Calculations on the reaction O-H* + MoO2Br2 → O-MoO2Br* + HBr on methylated amorphous SiO2 (a model of SiOCH), with 2.8 Si-CH3 and 1.4 OH per nm² (1.45 nm² cell, gas at 10 Pa) with transition-state theory on HSE06-D3(BJ)//r2SCAN+rVV10 (remark: r2SCAN+rVV10 missed its lab check on sticking probabilities; one patch of a glass that a learned potential made; the slab may have a lower form) yield an Arrhenius activation energy of the surface reaction starting from the adsorbed state at 250 °C of 0.85 eV, a decadic logarithm of the rate coefficient in s⁻¹ for reaction out of the adsorbed state at 250 °C of 4.1, a log10 of the reverse rate constant in s⁻¹ at 250 °C of 6.3 and a log10 of the reaction probability per surface collision at 250 °C of -5.3.